- RbCrCl3 (C2/c): r2SCAN+U+rVV10 (remark: without LO-TO splitting) highest-frequency Γ mode without LO–TO splitting 328 cm-1
- Bi6TiO8(PO4)2 (C2, No. 5): r2SCAN (remark: signs depend on the cell's orientation) piezoelectric modulus d14 5.5 pC/N, piezoelectric modulus d16 -0.4 pC/N, piezoelectric modulus d21 -4.4 pC/N, piezoelectric modulus d22 -17.7 pC/N, piezoelectric modulus d23 -4.5 pC/N, piezoelectric modulus d25 -6.8 pC/N
- monoclinic Cu2SnS3, at T = 300 K: r2SCAN cubic force at classical thermal amplitudes (% of harmonic) 24, percent 4-phonon contribution to τ⁻¹ of heat-carrying phonons 17, off-diagonal contribution to lattice thermal conductivity in percent 3
- α-NbO2 (I41/a, No. 88): r2SCAN mean on-site interatomic force constant (IFC) for Nb 395 N/m, mean on-site interatomic force constant (IFC) for O 200 N/m